Simulation summary

Compound & Space group & System & Method & Computed band gap E$_{g}$ [eV] & observed \\
\hline
Ti2V3N5 & P-6m2 & - & PBEsol & 0.0 & - \\
Nb$_{4}$AgCu$_{3}$O$_{12}$ & No. 1 & under 7.5 GPa pressure & DD-RSH-CAM & 2.4 & - \\
Sn$_{2}$NbTa$_{3}$O$_{12}$ & No. 1 & - & LDA & 1.9 & - \\
CdPb$_{6}$S$_{7}$ & No. 139 & biaxial ε$_{∥}$ = -0.5%, (001) plane & PBEsol & 0.4 & - \\
AgCrTe$_{4}$ & No. 10 & - & r2SCAN & 0.0 & - \\
Al$_{5}$Ga$_{2}$P$_{7}$ & No. 160 & +2% uniaxial deformation along [11-20] & HSE06 & 2.1 & - \\
Pd5Ag2Cu2Sn3 & Imm2 & +2.4% uniaxial strain along [001], other dimensions held & HSE06 & 0.0 & - \\
Co2B & I4/mcm & +2.4% biaxial strain in the (001) plane, other dimensions held & PBEsol & 0.0 & unstrained Co2B (I4/mcm): band gap = 0 eV (a metal, no gap) \\